Calculated properties

Formula  Symmetry  Case  Method  Result  expt.
Ca4Fe5Ni6 intermetallic  P-62m, hexagonal  -  r2SCAN  density 5.21 g/cm³; cohesive energy of the solid 3.93 eV per atom; N(EF) 0.551 per eV per atom  -
quartz-type gallium(III) arsenate  -  -  r²SCAN+rVV10  density 4.34 g/cm³; ΔE vs. competing phases 9 meV atom⁻¹; cohesive energy of the solid 4.60 eV per atom  density = 4.2 g/cm³ (hexagonal)
Zn6Cu12Ge5TeSe24  C2, monoclinic  -  HSE06  density 5.43 g/cm³; ΔE vs. competing phases 25 meV atom⁻¹  -
Y5Co4Ga3 intermetallic  Pm, monoclinic  -  r2SCAN  density 6.33 g/cm³; ΔE vs. competing phases 173 meV atom⁻¹; cohesive energy of the solid 4.28 eV per atom; N(EF) 0.52 per eV per atom  -
Nb6Ba3Si4O26  P31m, trigonal  -  r2SCAN  density 4.51 g/cm³; ΔE vs. competing phases -17 meV atom⁻¹; cohesive energy of the solid 6.63 eV per atom  -
tantalum copper carbide Ta7CuC8  Fm-3m, cubic  NSP calculation  r2SCAN  density 13.37 g/cm³; cohesive energy of the solid 7.93 eV per atom; N(EF) 0.407 per eV per atom  -
TmWN3  C2/c  -  r2SCAN  density 8.82 g/cm³; ΔE vs. competing phases -104 meV atom⁻¹  -
CdSiAs2 (cadmium silicon diarsenide)  Pca2_1, orthorhombic  -  r2SCAN  density 5.04 g/cm³; ΔE vs. competing phases -45 meV atom⁻¹; cohesive energy of the solid 3.06 eV per atom  CdSiAs2 (chalcopyrite, I-42d): density = 5.12 g/cm³ (X-ray density, X-ray diffraction)
barium strontium tin oxide Ba3Sr2Sn4O13  P4/mmm, tetragonal  -  r²SCAN+rVV10  density 6.74 g/cm³; ΔE vs. competing phases 1 meV atom⁻¹; cohesive energy of the solid 5.40 eV per atom  -
calcium nitride CaN4  Cmmm, orthorhombic  -  r2SCAN  density 1.82 g/cm³; ΔE vs. competing phases 62 meV atom⁻¹; cohesive energy of the solid 4.58 eV per atom; N(EF) 0.41 per eV per atom  -
ruthenium aluminum silicide Ru5Al7Si  I4mm, tetragonal  -  r2SCAN  density 6.89 g/cm³; ΔE vs. competing phases 41 meV atom⁻¹; cohesive energy of the solid 5.44 eV per atom; N(EF) 0.17 per eV per atom  -
SnPdSi22O48  C2/m, monoclinic  -  r²SCAN0  density 4.71 g/cm³; ΔE vs. competing phases 162 meV atom⁻¹  -
K2Zn2ZrS5  C2/m  -  r2SCAN  density 3.25 g/cm³; ΔE vs. competing phases 30 meV atom⁻¹; cohesive energy of the solid 3.91 eV per atom  -
ordered Cs0.5K0.5CuTe0.5S0.5  Pmmn, orthorhombic  -  r2SCAN  density 3.71 g/cm³; ΔE vs. competing phases 28 meV atom⁻¹; cohesive energy of the solid 3.21 eV per atom  -
Rh3AgSn2 intermetallic  C2/m, monoclinic  -  r2SCAN  density 11.16 g/cm³; ΔE vs. competing phases 11 meV atom⁻¹; cohesive energy of the solid 4.62 eV per atom; N(EF) 0.34 per eV per atom  -
Sn3Zr4GaTe2Se2  Pm, monoclinic  -  r2SCAN  density 7.27 g/cm³; ΔE vs. competing phases 193 meV atom⁻¹; cohesive energy of the solid 4.47 eV per atom; N(EF) 0.30 per eV per atom  -